Calculated properties

Within HSE06, a phosphorus-vacancy complex (P_Ge–V_Ge) in α-germanium (at the measured lattice, charge -2, spin 1/2, about Cs symmetry, nucleus: Ge with 3 Ge at 2.48 to 2.53 Å, with the most spin, mean of 2 alike) (remark: probably depends on the cell's size; sensitive to the k-mesh; the isotropic part lacks core polarization) is found to have a ⁷³Ge A-tensor principal component with the smallest absolute value of -177 MHz, a ⁷³Ge principal hyperfine coupling constant of intermediate magnitude of -179 MHz and a principal ⁷³Ge HFCC of greatest magnitude of -198 MHz.
A selenium-for-silicon substitution (Se_Si) in zinc blende Si₀.₅Ge₀.₅ (F4̄3m) (an ordered alloy, charge +1, spin 1/2, about Td symmetry, nucleus: Ge with 4 Si at 2.40 Å, 6.6 Å from the atom with the most spin, mean of 12 alike) was studied in HSE06 (remark: the isotropic part lacks core polarization), where its ⁷³Ge A-tensor principal component with the smallest absolute value equals -2.41 MHz, its ⁷³Ge principal hyperfine coupling constant of intermediate magnitude equals -2.42 MHz and its principal ⁷³Ge HFCC of greatest magnitude equals -2.43 MHz.
Within HSE06, a cadmium-for-germanium substitution (Cd_Ge) in rutile germanium dioxide (P4₂/mnm) (charge -1, spin 1/2, about D2h symmetry, nucleus: Ge with 6 O at 1.79 to 1.93 Å, 3.48 Å from the atom with the most spin, mean of 4 alike) (remark: the isotropic part lacks core polarization) is found to have a ⁷³Ge A-tensor principal component with the smallest absolute value of 0.58 MHz, a ⁷³Ge principal hyperfine coupling constant of intermediate magnitude of 0.67 MHz and a principal ⁷³Ge HFCC of greatest magnitude of 0.71 MHz.